Calculated properties

r2SCAN+rVV10 gives one H2 molecule on free-standing graphene with a divacancy whose 4 rim atoms each carry one H (dissociative chemisorption state) (remark: one such state, which may not be the lowest) a distance between the center of mass and the sheet midplane of 0.04 angstrom, an in-plane distance from the molecule's centre of mass to the defect centre of 0.73 angstrom, a Bader charge of the molecule's atoms together of 0.02 e, a shortest H(molecule)–C(sheet) distance of 1.08 angstrom, a H-H distance between the molecule's formerly bonded atoms of 2.852 Å and a maximum displacement of the membrane atoms of 1.79 angstrom. HSE06 ΔSCF on r2SCAN geometries gives a Zn atom (neighbours O at 1.98, 2.01, 2.04, 2.12 and 2.22 Å; nearest metal In at 3.06 Å) in a-InGaZnO (In:Ga:Zn = 3:2:1) (non-defective cell, melt-quench realization 6) (remark: not checked against measurements; a learned potential made the glass) a Zn 2p XPS binding energy shift vs. the mean over Zn atoms in the defect-free film of -0.47 eV. r2SCAN+rVV10 predicts that a surface Ru atom (bonded to 9 Ru, and to O of the adsorbate; 0.1 Å above the adsorbate-free surface's top heavy atom; one of 3 alike) beside intact adsorbed Ti(OiPr)4 on pristine Ru(0001) (surface coverage 0.63 nm⁻²) has a minimum Ru–Ru bond length of 2.61 angstrom, a Ru-Ru bond length (max) of 2.82 angstrom and a d(Ru–O_ads) of 2.14 angstrom. HSE06 on r2SCAN geometries gives a Ga atom (bonded to 4 O; to 5 O without the defect; 2.96 Å from the defect) at an O vacancy holding two H (charge +2; as one H on metal and a hydroxyl; the missing O was bonded to 2 In and 2 Ga; nearest metals Ga at 2.0 Å, In at 2.3 Å, Ga at 2.3 Å, In at 3.0 Å and In at 3.3 Å) in amorphous In-Ga oxide (In:Ga = 1:1) (remark: such values missed their lab check; a learned potential made the glass; the sign means little, as η is near 1) a gallium-71 quadrupolar coupling C_Q of 31.3 MHz. DFT (r2SCAN) predicts that an O atom (bonded to 2 Ga and 1 Zn; 3.90 Å from the defect) at interstitial H (charge -1; as a hydroxyl; nearest metals Ga at 2.3 Å, Ga at 2.4 Å, Ga at 2.6 Å, Ga at 2.7 Å and Ga at 2.8 Å) in amorphous In-Ga-Zn oxide (In:Ga:Zn = 1:4:1) (remark: such values missed their lab check; a learned potential made the glass; metals trap two of the electrons, and in HSE06 such forms are almost never as stable as charge +1; includes a lasting rearrangement of the glass) has a ¹⁷O quadrupole coupling constant (C_Q) of 5.65 MHz and an EFG asymmetry parameter η of 0.71. harmonic transition-state theory on rev-vdW-DF2 predicts that the reaction SiH2Cl2* → SiH2Cl* + Cl* on Si-terminated NbSi2(10-12) precovered with 6.5 Br per nm² (1.53 nm² cell) (remark: this method missed its lab check on clean surfaces' barriers; the surface itself rearranges; the layer rearranges into a higher form than its reference, and a lower one may exist; only an estimate, as no saddle converged) has a log10 of the reverse rate constant in s⁻¹ at 300 °C, per site at unit coverages of 5.7 and a log10 γ (reaction probability per gas-phase collision with the surface, no blocking by the layer, 300 °C) of -11.9. hybrid DFT (HSE06) predicts that Au hopping between interstitial positions in zircon-type hafnium orthosilicate (path: the lowest for long-range travel along one line, charge -1) (remark: a rival form or path lies close; not checked against measurements) has a lowest eigenvalue of the saddle-point elastic dipole tensor relative to the orientation-averaged ground state (positive for lattice expansion) of -3.9 eV, an intermediate principal value of the saddle-point elastic dipole tensor relative to the orientation-averaged ground state (positive = expansive) of -1.0 eV and a ΔP_max, largest principal elastic dipole of the transition state after subtracting the orientation-averaged ground-state dipole (positive for dilatation of the crystal) of 10.0 eV. r2SCAN with semicore states predicts that a Ga atom (bonded to 4 O at 1.83 to 1.87 Å) (the 3rd highest in coupling of 3 such) in amorphous Ga-Zn mixed oxide with a molar Ga-to-Zn ratio of 2:1 (non-defective cell, melt-quench realization 6) (remark: such values missed their lab check; a learned potential made the glass) has a gallium-71 quadrupolar coupling C_Q of -13.0 MHz. transition-state theory with Eckart tunneling on PBE0-D3(BJ)//ωB97X-D3(BJ) gives the gas-phase oxidative addition RhCp + H2S → RhHCp(SH) (remark: the same calculation in ωB97M-V missed its lab check on rates; in ωB97M-V at 300 °C it's limited by collisions, so only an upper bound; part of the path wasn't followed, so the barrier may be higher; needs a change of spin, so may be far slower; overstated, as the saddle lies below the reactants; may be far slower at low pressure) a log10 of the HPL rate coefficient (cm³ molecule⁻¹ s⁻¹) on the triplet PES at 100 °C of -9.4, a log10 of the HPL rate coefficient (cm³ molecule⁻¹ s⁻¹) on the triplet PES at 200 °C of -9.3, a log10 of the HPL rate coefficient (cm³ molecule⁻¹ s⁻¹) on the triplet PES at 300 °C of -9.3 and a log10 of the HPL rate coefficient (cm³ molecule⁻¹ s⁻¹) on the triplet PES at 400 °C of -9.3. HSE06 ΔSCF gives an Al atom (bonded to 1 H at 1.76 Å and 4 O at 1.78 to 1.96 Å; bonded to the added H; 1.6 Å into the amorphous Al2O3 from the interface at the Si face (0001) of 4H-SiC) at interstitial H (charge -1; 2.8 Å into the amorphous Al2O3 from the interface at the Si face (0001) of 4H-SiC) in a stack of Al₂O₃ layer on the 4H-SiC(0001) surface (remark: atoms' shifts narrowly missed their lab check; one small model of the interface; includes a wider rearrangement of the stack; atoms move off their sites; the frozen core made Al's shifts 12% off in test molecules) a core-level shift (CLS) of Al 2p from its mean binding energy inside the pristine (defect-free) amorphous Al₂O₃ of -0.99 eV. r2SCAN+rVV10 predicts that N-adsorbed Ir(100) (θ = 0.9 N/nm², initially adsorbate-free surface) (surface unit cell of 1.18 nm²) (remark: this method missed its lab check on level shifts) has an electronic work function of 5.73 eV and a ΔΦ relative to the unmodified surface of -0.01 eV. DFT (r2SCAN) predicts that N on C's site next to a vacancy of Si in 4H-SiC [P63mc] (on the hexagonal site of C and the quasi-cubic site of Si, net spin 1 μB at charge 0 and 2 μB at charge -1) (remark: may be a broken-symmetry spin state; such barriers missed their lab check, and real ones can be far lower) has a ΔEb for electron capture, q = 0 (classical, from potential energy curves along the configuration coordinate) of 1.96 eV, a Marcus electron-capture barrier, q = 0 of 1.82 eV, a classical hole-capture energy barrier from the crossing of the configuration-coordinate curves, initial charge -1 of 0.68 eV and a hole capture barrier from Marcus theory (initial charge state -1) of 0.64 eV. RPBE-D3//r2SCAN+rVV10 predicts that hexafluorobutadiene adsorbed on bare monoclinic HfO2(001) (coverage 0.95 per nm², intact) (remark: not checked against measurements; the surface is metastable, as it has a lower form; at best metastable, as a reacted form is lower in r2SCAN+rVV10; a bond of the surface opens) has a binding energy to the surface (negative if bound) of -1.17 eV. HSE06 on r2SCAN geometries predicts that an H atom (neighbours Zn at 1.76 Å (which has 4 O), In at 1.91 Å (4 O); nearest O at 2.54 and 2.68 Å) at an O vacancy holding one H (charge -1; as H on metal; the missing O was bonded to 2 In and 2 Zn; nearest metals Zn at 1.9 Å, In at 1.9 Å, Zn at 2.4 Å, In at 2.6 Å and Zn at 3.0 Å) in amorphous In-Zn mixed oxide with a molar In-to-Zn ratio of 1:2 (remark: such values missed their lab check, which had only other elements; a learned potential made the glass; it may ionize in a larger cell; metals trap two of the electrons, and in HSE06 such forms are almost never as stable as charge +1) has a nuclear quadrupole coupling constant C_Q of ²H of 0.036 MHz and an EFG asymmetry parameter η of 0.82. r2SCAN on HSE06 geometries gives a Si atom occupying an In lattice site paired with a Mo atom occupying an In lattice site in bixbyite indium sesquioxide (charge +2, spin 1, on the In site with 6 O at a mean 2.19 Å and the In site with 6 O at a mean 2.19 Å, about C1 symmetry, nucleus: In with 6 O at 2.13 to 2.29 Å, 3.34 Å from the atom with the most spin) a CQ(¹¹⁵In) of 111 MHz and an integrated spin magnetization in the atom's Voronoi volume of 0.013 electrons. transition-state theory on rev-vdW-DF2//r2SCAN+rVV10 gives the reaction O-H* + Si2Cl6 → O-Si(SiCl3)Cl2* + HCl (first ligand exchange; SiCl3 = trichlorosilyl) on Si(100)-(2×1), with one OH and one H on each dimer, and every OH on the same side of the row (1.18 nm² cell) (remark: r2SCAN+rVV10 missed its lab check on barriers; a higher saddle may lie on the way; a lower path may exist) a log10 of the rate constant (s⁻¹) for reaction from the adsorbed state at 300 °C of 8.2 and a log10 of the rate constant (s⁻¹) for reaction from the adsorbed state at 400 °C of 8.8.